DFT results

In2O3 in the amorphous state, In atom (bonded to 6 O; 3.49 Å from the defect) at interstitial H (charge -1; as a hydroxyl; nearest metals In at 2.6 Å, In at 2.7 Å, In at 2.9 Å, In at 3.2 Å and In at 3.2 Å); r2SCAN meta-GGA (remark: such values missed their lab check, which had only other elements; a learned potential made the glass; metals trap two of the electrons, and in HSE06 such forms are almost never as stable as charge +1; includes a lasting rearrangement of the glass); ¹¹⁵In quadrupolar coupling constant C_Q 244 MHz; electric-field-gradient (EFG) asymmetry η 0.74
elementary step HCOOH* ⟶ COOH* + H* on a Ru(0001) surface precovered with trimethylenemethane, C(CH2)3, at 2.9 nm⁻², 1.02 nm² cell, tmm: trimethylenemethane; RPBE//rev-vdW-DF2 (remark: the barrier may be far too high, as the top wasn't joined to the reactant; any barrier to entering the layer is left out; no saddle, as the path falls straight to the products); apparent barrier along the proposed path, referenced to the gas-phase reactant 1.42 eV
4H-SiC [P63mc], B on Si's site next to S on C's site, 4H polytype, charge 0, spin 1/2, on the hexagonal site of C and the hexagonal site of Si, about Cs symmetry, nucleus: C with 4 Si at 1.89 Å, 3.57 Å from the atom with the most spin, mean of 2 alike; r2SCAN on HSE06 geometries (remark: the cell is far too small for this state; sensitive to the k-mesh); ∫(ρ↑ − ρ↓) dV over the atom's Voronoi cell 0.006 electrons
diffusion of the pair of substitutional W and a vacancy on Si sites along the (112)[1-10] symmetric tilt grain boundary in C11b MoSi2; DFT (PBEsol) (remark: not checked against measurements; the defect's lowest form includes an antisite, and might come apart); segregation energy referenced to the identical defect in bulk MoSi2 (negative values favor segregation) -2.77 eV
amorphous In-Zn oxide (In:Zn = 1:2), Zn atom (bonded to 5 O; 2.69 Å from the defect) at interstitial H (charge -1; as H on metal; nearest metals Zn at 1.7 Å, Zn at 1.7 Å, Zn at 2.6 Å, Zn at 2.7 Å and Zn at 2.9 Å); r2SCAN meta-GGA (remark: such values missed their lab check; a learned potential made the glass; usually not the lowest form at this charge; includes a lasting rearrangement of the glass); C_Q(⁶⁷Zn) -26.4 MHz; electric-field-gradient (EFG) asymmetry η 0.48
gaseous AlCl(iPr-amd), name: chloro(N,N'-diisopropylacetamidinato)aluminium; ωB97M-V//ωB97X-D3(BJ) (remark: not checked against measurements); adiabatic IE 5.23 eV
wurtzite-structure ZnO with 8.33% of its cation sites occupied by Co, zero pressure, one Zn44Co4O48 SQS; DFT-LDA (remark: the same calculation in HSE06 missed its lab check; a structure has almost no gap, so the k-mesh may be too coarse); calculated energy band gap (counting any defect levels) 0.00 eV
tetragonal ZrO2, C interstitial defect (C_{i}); DD-RSH-CAM (remark: a lower state may be missing; this method missed its lab check); (4+/2-) CTL above the VBM 4.34 eV; (4+/2-) CTL below the CBM 2.30 eV
SrTiO3 in the cubic Pm-3m structure with 2.08% of the O atoms replaced by H (1.0×10²¹ cm⁻³), periodic charge-neutral doping, pristine r2SCAN lattice constants, SOC not included; r2SCAN meta-GGA (remark: the same calculation in HSE06 missed its lab check); calculated band gap change of the undoped host at the same electron concentration in a jellium background 0.088 eV; optical effective mass m*_opt of the dopant-free host with as many extra electrons and a uniform neutralizing background 0.740 m_0; bare plasma energy of the jellium-doped host at the same electron density 1.40 eV
amorphous In-Ga oxide (In:Ga = 2:1), O atom (bonded to 2 In and 1 Ga; 3.05 Å from the defect) at an O vacancy holding two H (charge 0; as two H on metals; the missing O was bonded to 1 In and 2 Ga; nearest metals Ga at 2.0 Å, Ga at 2.1 Å, In at 2.4 Å, In at 2.9 Å and Ga at 3.6 Å); LAK on r2SCAN geometries (remark: such values missed their lab check; a learned potential made the glass); ¹⁷O quadrupole coupling C_Q (eQV_zz/h) 4.35 MHz
OSG (SiCOH) with one methyl group per three Si atoms (modeled as Si30C10O55H30), reaction Si-O + HBr → Si-Br + H-O of one molecule with one Si-O bond, product structure from scission of a representative 1.62 Å bond in a 137° Si–O–Si bridge, target Si originally bound to 4 O, departing O to 2 Si; r2SCAN+rVV10 (remark: the glass is a bond-switching model; the attacked bond doesn't fully break); q_Bader(attacked Si) 3.15 e; q_Bader(leaving O) -1.54 e; Bader charge on the Br atom of the molecule -0.68 e; Bader charge q(H) of the transferred atom 0.67 e
a-GaZnO (Ga:Zn = 5:1), O atom (neighbours Ga at 1.90 Å (which has 5 O), Ga at 1.95 Å (6 O), Zn at 1.97 Å (4 O); 2.69 Å from the defect) at interstitial H (charge -1; as H on metal; nearest metals Ga at 1.5 Å, Zn at 2.0 Å, Ga at 3.0 Å, Ga at 3.3 Å and Ga at 3.3 Å); LAK on r2SCAN geometries (remark: such values missed their lab check; a learned potential made the glass; usually not the lowest form at this charge; includes a lasting rearrangement of the glass); ¹⁷O quadrupole coupling C_Q (eQV_zz/h) 5.71 MHz; electric-field-gradient (EFG) asymmetry η 0.30
transition state of the gas-phase reaction Ru(cyclo[CHCHCHCHN])(EtCp) + Si(NH2)4 → Ru(cyclo[CHCHCHCHN])(NH2) + Si(NH2)3(cyclo[C(CH2CH3)CHCHCHCH]), singlet path, step 1 of 2; second reactant: a molecular model of an amino group; surface modeled: silicon nitride; ωB97X-D3(BJ); magnitude of the imaginary wavenumber 90 cm⁻¹; sum of Hirshfeld charges on the atoms of the first reactant 0.15 e
alpha-quartz SiO2, S substitutional on O adjacent to a Sn substitutional on Si (S_{O}–Sn_{Si}), charge -1, spin 1/2, about C1 symmetry, nucleus: O with 1 Si at 1.59 Å and 1 Sn at 2.01 Å, 2.01 Å from the atom with the most spin; HSE06 hybrid DFT; smallest-magnitude principal value of the ¹⁷O hyperfine tensor -86.0 MHz; intermediate-magnitude principal value of the ¹⁷O hyperfine tensor -86.3 MHz; largest-magnitude principal value of the ¹⁷O hyperfine tensor -160 MHz; core-polarisation term of the isotropic ¹⁷O HFCC 19.2 MHz
C diffusion along the Σ7 (111) twist grain boundary in fcc Cu; RPBE (remark: the same calculation in r2SCAN missed its lab check); interstitial C migration energy along [3-2-1] 0.70 eV; interstitial C migration energy along [14-5] 0.70 eV
clean (100) surface of CaO, top Ca atom (originally bonded to 5 O) carrying 2 Cl and 1 TMEDA (the surface has 2 H on its O atoms; TMEDA = tetramethylethylenediamine), 1.37 nm² surface cell; r2SCAN+rVV10 (remark: a state may be metastable); QTAIM charge of the Ca atom 1.56 e; total net charge on the ligands (Bader) -1.69 e; Δz(Ca), outward positive 1.43 angstrom; smallest bond length linking the calcium atom to the surface 2.25 angstrom; number of remaining Ca–surface bonds 2